| Formula | Space group | Case | Theory | Remark | Substitution energy E_sub [eV] |
|---|---|---|---|---|---|
| TaWO4 | No. 187 | point defect Sb_{Ta}, 1 in 4 | LDA | doubtful: it includes the strain energy of another functional's geometry | 6.37 |
| Hf3Nb5N8 | Pmm2 | C substituting for N (site 2 of 4), 1 in 16 | PBEsol | - | 1.58 |
| GeSi7 | No. 160 | point defect Mg_{Si} (site 1 of 7), 1 in 28 | PBEsol | - | 1.57 |
| PtCuAsS2 | No. 36 | point defect Ni_{Pt}, 1 in 6 | MACE-MPA-0 (machine-learned potential) | - | 0.68 |
| TaNbN2 | Pmm2 | C substituting for N (next to 4 Nb and 2 Ta), 1 in 16 | PBEsol | - | 1.94 |
| LaYNb2O8 | C2 | Sn substituting for Nb (site 2 of 2), 1 in 4 | PBE | doubtful: it includes the strain energy of another functional's geometry | 6.93 |
| WSSe | P-3m1 | As substituting for S, under +1.5% of biaxial strain in the (0001) plane (on the ordered crystal's own axes), 1 in 8 | rev-vdW-DF2 | - | 2.19 |
| HfZr3O8 | Amm2 | Y substituting for Zr (site 1 of 2), 1 in 6 | PBE | - | 2.06 |